Simulation summary

r²SCAN gives a neutral V_Pt center (next to 4 Mo and 8 W) in ordered W1.5Mo1.5Pt (space group No. 115) (32-atom cell) an avg. 1NN radial relaxation around the defect (+ outward, − inward) of -0.045 Å and a displacement d_max of the most displaced host atom of 0.063 Å.

rMS-RPBEl gives CdZn2STe2 (space group I-4m2) (remark: doubtful: it includes the strain energy of another functional's geometry) a ΔE_f of -0.45 eV atom⁻¹.

HSE predicts that Co6Nb2Ta5 (space group No. 166) has a computed E_g of 0.00 eV.

HISS gives NaCaCrH6 (space group F-43m) a computed largest spacing between adjacent energy levels near the Fermi level of 4.889 eV, a computed energy separation between the highest filled and lowest empty states of 4.889 eV and a maximum local spin moment of 2.288 Bohr magnetons.